Simulation summary

Within r²SCAN+U+rVV10, NiGeF7 (I4/m) is found to have an atomic volume of 11.4 A^3/atom.